crystal, space group, system, method, remark, result
sinoite (disilicon dinitride oxide), -, p-type transport, HSE06 + spin-orbit coupling, -, Seebeck coefficient at 900 K (doping 1e+18 per cm³) 789 μV/K; Seebeck coefficient at 900 K (doping 1e+19 per cm³) 590 μV/K; Seebeck coefficient at 900 K (doping 1e+20 per cm³) 393 μV/K; Seebeck coefficient at 900 K (doping 1e+21 per cm³) 206 μV/K
orthorhombic Ag2Bi2SeS3, "Imm2, no. 44", -, DFT (r2SCAN), has imaginary modes, electronic permittivity 27.4; refractive index 5.24; birefringence 2.209; reflectance below the gap 0.462; electronic polarisability 39.9 Å³ per formula unit; highest polar longitudinal frequency 229 cm-1
monoclinic RbBe2P3O10, "C2/c, no. 15", temperature: 600 K, DFT (r2SCAN), -, cubic forces at classical thermal displacements percent of harmonic 18; four phonon percent of heat carrying phonons scattering 22; tunnelling percent of conductivity 38
ZnSb2, P21/c, holes, HSE06 + spin-orbit coupling, -, Seebeck coefficient at 300 K (doping 1e+18 per cm³) 443 μV/K; Seebeck coefficient at 300 K (doping 1e+19 per cm³) 248 μV/K; Seebeck coefficient at 300 K (doping 1e+20 per cm³) 80 μV/K; Seebeck coefficient at 300 K (doping 1e+21 per cm³) 15 μV/K
monoclinic RhSi3P3, "P21, no. 4", p-type transport, HSE06 + spin-orbit coupling, -, Seebeck coefficient at 300 K (doping 1e+18 per cm³) 570 μV/K; Seebeck coefficient at 300 K (doping 1e+19 per cm³) 373 μV/K; Seebeck coefficient at 300 K (doping 1e+20 per cm³) 181 μV/K; Seebeck coefficient at 300 K (doping 1e+21 per cm³) 47 μV/K
monoclinic AgAuP3, "C2/m, no. 12", p-type transport, HSE06 + spin-orbit coupling, -, "highest power factor over relaxation time (with a coefficient of at least 100 microvolt per K, 300 K) 3.1 ×10¹⁰ W/(m K² s); highest power factor over relaxation time (with a coefficient of at least 100 microvolt per K, 600 K) 13 ×10¹⁰ W/(m K² s); highest power factor over relaxation time (with a coefficient of at least 100 microvolt per K, 900 K) 27 ×10¹⁰ W/(m K² s)"
C2H10CdCl4N2, P21/c, -, r2SCAN+rVV10, -, "rms displacement at 298 K (Cd, a) 0.134 Å; rms displacement at 298 K (Cd, b) 0.133 Å; rms displacement at 298 K (Cd, c) 0.130 Å; rms displacement at 298 K (C, a) 0.154 Å; rms displacement at 298 K (C, b) 0.171 Å; rms displacement at 298 K (C, c) 0.180 Å"
rhombohedral Sr6P3N, "R-3, no. 148", -, r2SCAN+rVV10, -, rms displacement along one axis at 0 K (Sr) 0.046 Å; rms displacement along one axis at 0 K (P) 0.057 Å; rms displacement along one axis at 0 K (N) 0.067 Å
monoclinic calcium metavanadate (CaV2O6), "C2/m, no. 12", conduction-band electrons, HSE06 + spin-orbit coupling, "The electrons are so heavy that they may hop rather than move in bands, which the calculation assumes", highest power factor over relaxation time (300 K) 20 ×10¹⁰ W/(m K² s); highest power factor over relaxation time (600 K) 28 ×10¹⁰ W/(m K² s); highest power factor over relaxation time (900 K) 28 ×10¹⁰ W/(m K² s)
tetragonal Zr2RuPtSb2, "I-42d, no. 122", -, HSE06 + spin-orbit coupling, -, "undoped Seebeck coefficient (a, 900 K) 88 μV/K; undoped Seebeck coefficient (c, 900 K) 384 μV/K"
orthorhombic AgSe2, "Pnnm, no. 58", -, DFT (r2SCAN), -, highest phonon energy 36 meV
orthorhombic SrCaMgAs2, "Cmc21, no. 36", -, HSE06 + spin-orbit coupling, -, undoped carriers of each sign (900 K) 3.5e+15 per cm³
NiCoF4, Cmmm, -, r2SCAN+U and HSE06, -, strongest infrared line 363 cm-1; strongest infrared line's intensity 400 km/mol; total infrared intensity 1305 km/mol; highest polar longitudinal frequency 549 cm-1
monoclinic titanium(IV) chloride (TiCl4), "P21/c, no. 14", -, r2SCAN+rVV10, without LO-TO splitting, highest zone-center phonon 509 cm⁻¹
tetragonal AgIn5Se4S4, "P-42m, no. 111", temperature: 300 K, r2SCAN+rVV10, -, median speed (heat carriers along the best direction) 1.1 km/s; median lifetime (heat carriers along the best direction) 11 ps
orthorhombic Sr3In11, "Immm, no. 71", -, DFT (r2SCAN), -, superconducting temperature at other mu star (0.10) 1.5 K; superconducting temperature at other mu star (0.16) 0.60 K